Computed values

When K2LiGaF6 (space group Fm-3m) is calculated with r²SCAN (remark: doubtful), the hole eff. mass (directional harmonic avg.) is 2.697 m_e. When Sr2BiSbO6 (space group R-3) (at 12 GPa) is calculated with rSCAN, the hole eff. mass (directional harmonic avg.) is 1.030 m_e. We ran r²SCAN on InSb$_2$Se (space group P$\bar{1}$, no. 2) and found that its hole eff. mass (directional harmonic avg.) is 0.273 m_e. We ran GGA-PBEsol on Pb$_2$Hg$_2$ZnSe$_5$ (space group I$\bar{4}$m2, no. 119) (remark: doubtful) and found that its hole eff. mass (directional harmonic avg.) is 0.380 m_e. We ran GLLB-SC on Hf$_5$SnN$_8$ (space group F$\bar{4}$3m, no. 216) and found that its hole eff. mass (directional harmonic avg.) is 0.692 m_e. We ran r²SCAN+D3(BJ) on 3R-Lu$_2$CCl$_2$ (at 1 GPa) (remark: doubtful) and found that its hole eff. mass (directional harmonic avg.) is 0.957 m_e. We ran r²SCAN on In$_4$Hf$_2$GeO$_{12}$ (space group P1, no. 1) (remark: doubtful) and found that its hole eff. mass (directional harmonic avg.) is 2.912 m_e. We ran r²SCAN on Mn$_2$SeTe (space group Cm, no. 8) and found that its hole eff. mass (directional harmonic avg.) is 0.714 m_e and its largest local spin magnetic moment μ$_{spin}$ is 4.437 μB. When zirconium(IV) molybdate (space group P$\bar{3}$m1, no. 164) is calculated with rev-vdW-DF2 (remark: doubtful), the hole eff. mass (directional harmonic avg.) is 3.222 m_e. When N$_2$SeS$_2$O$_2$ (space group C2/c, no. 15) is calculated with r²SCAN+D3(BJ), the hole eff. mass (directional harmonic avg.) is 1.263 m_e. When Ca$_2$AlTaO$_6$ (space group Fm$\bar{3}$m, no. 225) is calculated with WC, the hole eff. mass (directional harmonic avg.) is 1.132 m_e. We ran MN15-L on CIN (space group R3m, no. 160) (at 1 GPa) and found that its hole eff. mass (directional harmonic avg.) is 2.032 m_e. We ran r²SCAN on MgCd$_2$Se$_3$ (space group P3m1, no. 156) and found that its hole eff. mass (directional harmonic avg.) is 0.338 m_e. We ran GGA-PBEsol on SrCaPd$_2$O$_6$ (space group Amm2, no. 38) (-2.4% uniaxial strain along [010], other dimensions held) and found that its hole eff. mass (directional harmonic avg.) is 2.093 m_e, its E$_{strained}$ − E$_{unstrained}$ is 6.921 meV/atom and its tension-positive uniaxial stress is -7.906 GPa. We ran GGA-PBEsol on scandium orthotantalate (space group P2$_1$, no. 4) (+1.5% shear strain between [100] and [010]) (remark: doubtful) and found that its hole eff. mass (directional harmonic avg.) is 3.381 m_e. We ran SCAN+rVV10 on CaMnCl₆ (space group R3̄, No. 148) (remark: doubtful) and found that its hole eff. mass (directional harmonic avg.) is 1.982 m_e.